DFT results

vdW-DF-cx run on Rh3W(001) [Pmmn], 14.2 Å film (remark: doubtful: it includes the strain energy of another functional's geometry) finished: surface energy = 3.01 J m-2
HISS run on AuBiSe3Sr(110) [P2_1/m], 10.8 Å film (remark: doubtful: it includes the strain energy of another functional's geometry) finished: surface energy = 0.55 J m-2
r²SCAN run on Ba2Rh2Zn(11-20) [R-3m], 4.4 Å film finished: surface energy = 0.64 J m-2
PBEsol run on SrMgGe [Pnma], (001) surface, 8.5 Å film finished: surface energy = 0.77 J m-2
HSE06 run on RhTa2Zr2(101) [I4/mmm], 6.5 Å film (remark: doubtful: it includes the strain energy of another functional's geometry) finished: surface energy = 2.25 J m-2
vdW-DF2 run on Br6Hg2NaRb(11-20) [R-3], 7.1 Å film (remark: doubtful: it includes the strain energy of another functional's geometry) finished: surface energy = 0.10 J m-2
MS1 run on Cl3HgTl(010) [Pnma], 8.6 Å film (remark: doubtful: it includes the strain energy of another functional's geometry) finished: surface energy = 0.06 J m-2
r²SCAN run on Zr3Ir2AuAl3 [P-62m], (10-10) surface, 6.3 Å film finished: surface energy = 2.21 J m-2
r²SCAN run on AuMg3Pd(010) [Cmcm], 7.9 Å film finished: surface energy = 0.73 J m-2
LDA run on theta-Al2O3(100), 22.9 Å film (remark: doubtful: it includes the strain energy of another functional's geometry) finished: surface energy = 0.96 J m-2 [measured: Al2O3 (phase not stated): mean surface energy 0.905 J/m² (face)]
PBEsol run on PdAuBi4 [P21/c], (010) surface, 6.8 Å film finished: surface energy = 0.58 J m-2
r2SCAN+rVV10 run on Ir2Pt [Cmcm], (001) surface, 9.6 Å film finished: surface energy = 3.18 J m-2
r²SCAN run on TaRuO4 [I41md], (110) surface, 4.8 Å film finished: surface energy = 1.58 J m-2
MACE-MPA-0 (machine-learned potential) run on Co5NiPt6(001) [Immm], 16.9 Å film finished: surface energy = 2.14 J m-2
PBEsol run on BaCaCdSb2 [Cmc21], (100) surface, 4.7 Å film finished: surface energy = 0.72 J m-2
PBEsol run on AuNiSn4(001) [P2_1/c], 9.9 Å film finished: surface energy = 0.45 J m-2
rev-vdW-DF2+SOC run on Co4Ni(100) [C2/m], 3.5 Å film (remark: doubtful: it includes the strain energy of another functional's geometry) finished: surface energy = 2.76 J m-2
PBEsol run on Bi2SbTe(10-10) [R-3m], 4.0 Å film finished: surface energy = 0.44 J m-2
PET-OMat-S (machine-learned potential) run on Fe3MnPdPt(110) [Pmm2], 4.3 Å film finished: surface energy = 1.77 J m-2
vdW-DF-cx run on ScBN2 [P3m1], (11-20) surface, 9.1 Å film (remark: doubtful: it includes the strain energy of another functional's geometry) finished: surface energy = -1.29 J m-2
PET-OMat-S (machine-learned potential) run on LiCaGaN2 [P21/c], (010) surface, 13.8 Å film finished: surface energy = 1.23 J m-2
SCAN+rVV10 run on IrPtSn4(101) [P4/mmm], 3.7 Å film (remark: doubtful: it includes the strain energy of another functional's geometry) finished: surface energy = 0.94 J m-2
PBEsol run on Au3InSc4(11-20) [R-3m], 12.0 Å film finished: surface energy = 1.21 J m-2
HSE06 run on CoHfSi(100) [I4/mmm], 7.4 Å film (remark: doubtful: it includes the strain energy of another functional's geometry) finished: surface energy = 2.63 J m-2
PET-OMat-S (machine-learned potential) run on Cl3IPdRb2(110) [Amm2], 10.3 Å film finished: surface energy = 0.13 J m-2
BEEF-vdW run on Ca4Sr3Zn(110) [P4/mmm], 13.7 Å film (remark: doubtful: it includes the strain energy of another functional's geometry) finished: surface energy = 0.43 J m-2
HSE06 run on GeTaW(10-10) [P-62m], 6.1 Å film (remark: doubtful: it includes the strain energy of another functional's geometry) finished: surface energy = 2.64 J m-2
HSE06 run on NPtV3(100) [C2/m], 17.6 Å film (remark: doubtful: it includes the strain energy of another functional's geometry) finished: surface energy = 2.70 J m-2
BEEF-vdW run on CdHgSeTe(11-20) [R3m], 8.9 Å film (remark: doubtful: it includes the strain energy of another functional's geometry) finished: surface energy = 0.18 J m-2
SCAN+rVV10 run on YAg8 [I4/mmm], (110) surface, 12.4 Å film (remark: doubtful: it includes the strain energy of another functional's geometry) finished: surface energy = 1.15 J m-2
PBEsol run on BaMg(110) [P4/mmm], 12.2 Å film finished: surface energy = 0.47 J m-2
HSE06 run on B2NP [Pmn21], (100) surface, 7.2 Å film finished: surface energy = 0.19 J m-2